## 4H-SiC, B_Si–Ge_Si center, 4H polytype, charge 0, spin 1/2, on the hexagonal site of Si and the hexagonal site of Si, about C1 symmetry, nucleus: Si with 4 C at 1.86 to 1.90 Å, 1.86 Å from the atom with the most spin
DD-PBE0 on HSE06 geometries results
remark: the isotropic part lacks core polarization
isotropic hyperfine interaction with the ²⁹Si nucleus: 25.6 MHz
silicon-29 dipolar hyperfine coupling constant (A∥ − A_iso)/2: 0.61 MHz

## Si, Ga_Si–Pt_Si center, charge 0, spin 1/2, about Cs symmetry, nucleus: Si with 3 Si at 2.34 to 2.36 Å and 1 Pt at 2.35 Å, 2.35 Å from the atom with the most spin
PBEsol on HSE06 geometries results
remark: the isotropic part lacks core polarization
isotropic hyperfine interaction with the ²⁹Si nucleus: -46.2 MHz
silicon-29 dipolar hyperfine coupling constant (A∥ − A_iso)/2: -19.8 MHz